Pd12Zr3Mg (P4/mmm), neutral zirconium-site vacancy (V_Zr) (site 1 of 2), 32-atom host supercell, chemical potentials taken from the elemental phases
functional: DFT (PBEsol)
defect formation energy: 5.09 eV

WPd12In3 (P4/mmm), neutral Pd vacancy (site 2 of 5), 32-atom cell, from the pure elements
functional: rev-vdW-DF2
remark: doubtful: it includes the strain energy of another functional's geometry
defect formation energy: 1.33 eV

ordered NbWS2.5Te1.5 (P3m1), neutral tellurium on the sulfur site (Te_S) (site 5 of 5), 36-atom host supercell, chemical potentials taken from the elemental phases
functional: DFT (LDA)
remark: doubtful: it includes the strain energy of another functional's geometry
defect formation energy: 0.91 eV

magnesium iron hexahydride (Mg2FeH6) (Fm-3m), neutral hydrogen-site vacancy (V_H), 36-atom host supercell, chemical potentials taken from the elemental phases
functional: DFT (r2SCAN)
defect formation energy: 1.36 eV

Sn7Ge4Si (P3m1), neutral tin-site vacancy (V_Sn) (site 7 of 7), 36-atom host supercell, chemical potentials taken from the elemental phases
functional: DFT (r2SCAN)
defect formation energy: 2.82 eV

SrPtPoO6 (P312), neutral Ar interstitial, 27-atom cell, from the pure elements
functional: DFT (LDA)
remark: doubtful: it includes the strain energy of another functional's geometry
defect formation energy: 2.22 eV

Mo4C3 (R3m), neutral molybdenum-site vacancy (V_Mo) (site 2 of 4), supercell of 28 atoms, under molybdenum-rich conditions
functional: r2SCAN+SOC
remark: doubtful: it includes the strain energy of another functional's geometry
defect formation energy: 2.02 eV

ordered Mg0.5Zn0.5TiPd2 (R-3m), neutral magnesium-site vacancy (V_Mg), 32-atom host supercell, chemical potentials taken from the elemental phases
functional: N12
remark: doubtful: it includes the strain energy of another functional's geometry
defect formation energy: 2.25 eV